Simulation summary

Compound & Space group & System & Method & Remark & Result \\
\hline
R-3 CaPtF6(01-12) on P63mc GaN(11-20) & - & - & r2SCAN+rVV10 & - & work of separation 0.870 J/m²; shortest distance across 2.11 Å; interface dipole 0.508 eV \\
Y3ScO6 & R-3 & (11-23) surface & DFT-r2SCAN & - & surface energy 1.4 J/m2 \\
Fm-3m LaSe(100) on F-43m CdTe(100) & - & - & r2SCAN+rVV10 & this method failed a lab check: work of separation & work of separation 0.956 J/m² \\
P-3m1 ZrTe2(0001) on R-3m KYS2(0001) & - & - & r2SCAN+rVV10 & - & shortest distance across 3.60 Å; interface dipole 2.91 eV \\
I4mm BaSrTi2O6(110) [perovskite (100)]/Fd-3m Co3O4(100) heterojunction & - & - & r2SCAN+rVV10 with HSE06 band edges & - & valence offset (film less substrate) 0.335 eV; conduction offset (film less substrate) 0.439 eV \\
I41/amd ScVO4(101) on R3m InGaZnO4(11-20) & - & - & r2SCAN+rVV10 & - & work of separation 1.13 J/m²; shortest distance across 1.98 Å; interface dipole -0.929 eV \\
I41/amd Sn(101)/Fm-3m Rb2Te(111) interface & - & - & r2SCAN+rVV10 with HSE06 band edges & this method failed a lab check: a barrier's change between two metals on one substrate & electron barrier 1.06 eV; hole barrier 1.46 eV \\
Sb(0001) in contact with fluorite-structured SrF2(111) & - & - & r2SCAN+rVV10 & - & spacing 3.09 Å \\
P-4m2 AlInP2(100) [zincblende (110)]/Fm-3m MgO(100) heterojunction & - & - & r2SCAN+rVV10 with HSE06 band edges & - & valence offset (film less substrate) 2.75 eV; conduction offset (film less substrate) -1.75 eV \\
Ti2Ni3Si & P63/mmc, hexagonal & compare: mixture & DFT-PBEsol & - & volume in PBEsol 12.21 Å³ per atom; formation energy in PBEsol -0.671 eV per atom; largest moment on an atom in PBEsol 0.00 μB \\
Ca2ScO3 & Immm, orthorhombic & - & DFT-r2SCAN & - & net magnetic moment 0.0 μB/atom \\
Pnma LaInO3(100)/Fm-3m Ba2MgWO6(110) heterojunction & - & - & r2SCAN+rVV10 with HSE06 band edges & - & valence offset (film less substrate) -0.0358 eV; conduction offset (film less substrate) 0.0250 eV \\
P-31m Ta2N(10-10) on P21 HfZrO4(001) [ferroelectric hafnia (100)] & - & - & r2SCAN+rVV10 with HSE06 band edges & this method failed a lab check: a barrier's change between two metals on one substrate & electron barrier 1.53 eV; hole barrier 4.19 eV \\
HgCd2 & I4/mmm, tetragonal & - & DFT-r2SCAN & - & volume 23 Å³/atom \\
Cmc21 WP2(010) on Fm-3m TaN(100) & - & - & r2SCAN+rVV10 & - & work of separation 1.84 J/m²; shortest distance across 2.54 Å; contact potential 1.79 eV \\
P63/mmc Mg(0001) on C2/c CaAl4O7(11-1) & - & - & r2SCAN+rVV10 & - & shortest distance across 1.97 Å \\
Pnnm FeP2(010) on I-42d CuInSe2(101) & - & - & r2SCAN+rVV10 & - & work of separation 0.787 J/m²; shortest distance across 2.23 Å; interface dipole 0.325 eV \\
F-43m ScPdSb(100) on P4mm BaTiO3(100) & - & - & r2SCAN+rVV10 & - & work of separation 1.14 J/m²; shortest distance across 1.97 Å; interface dipole -0.118 eV \\
Ag(001) in contact with scheelite-structured LiYF4(112) & - & - & r2SCAN+rVV10 & - & spacing 2.28 Å \\
I4/mmm Ba2SnO4(001) on Pa-3 MgSe2(100) & - & - & r2SCAN+rVV10 & - & work of separation 0.330 J/m²; shortest distance across 3.04 Å; interface dipole -0.818 eV \\
P63/mmc C(0001) on P42/mbc SeO2(100) & - & - & r2SCAN+rVV10 & - & shortest distance across 2.99 Å; interface dipole -0.286 eV \\
Fm-3m Au(100) on I4/mmm NbPd3(001) & - & - & r2SCAN+rVV10 & - & work of separation 3.72 J/m²; shortest distance across 2.67 Å; contact potential 0.359 eV \\
Ag(111) on Li2CO3(001) (zabuyelite structure) & - & - & r2SCAN+rVV10 with HSE06 band edges & - & electron barrier 3.81 eV \\
R-3m RbNdO2(10-14) on Fd-3m Si(110) & - & - & r2SCAN+rVV10 & - & work of separation 0.945 J/m²; shortest distance across 1.62 Å; interface dipole -2.52 eV \\
P-3m1 Ag2BaS2(0001) on Fd-3m Si(110), fit 2 & - & - & r2SCAN+rVV10 & - & work of separation 1.11 J/m²; shortest distance across 2.23 Å; interface dipole -0.509 eV \\
Pm-3m CoAl(110) on P-43m Cu3NbSe4(110) & - & - & r2SCAN+rVV10 & this method failed a lab check: work of separation & work of separation 1.28 J/m² \\
P63/mmc Ti(0001)/Pnna GeAsSe(001) interface & - & - & r2SCAN+rVV10 with HSE06 band edges & this method failed a lab check: a barrier's change between two metals on one substrate & electron barrier 1.23 eV; hole barrier 1.05 eV \\
Fe3Rh2Ga3 & R3m, rhombohedral & - & DFT-r2SCAN & - & formation energy -0.3 eV/atom \\
R3m NiS(10-11) on Cmc21 Si2N2O(010) & - & - & r2SCAN+rVV10 & - & shortest distance across 1.91 Å; interface dipole -0.545 eV \\
Fm-3m Cu(100)/P41212 TeO2(101) interface, fit 2 & - & - & r2SCAN+rVV10 with HSE06 band edges & this method failed a lab check: a barrier's change between two metals on one substrate & electron barrier 1.45 eV; hole barrier 2.67 eV \\
PtSTe/W0.5Mo0.5Se2 van der Waals heterostructure & - & - & HSE06 with r2SCAN's spin-orbit shift & - & calculated lower sheet's gap 1.76 eV; calculated upper sheet's gap 1.23 eV \\
C2/m Sr2Ru3O10(10-1) on I4/mmm ZrAl3(001) & - & - & r2SCAN+rVV10 & - & work of separation 5.36 J/m²; shortest distance across 1.79 Å; contact potential 0.996 eV \\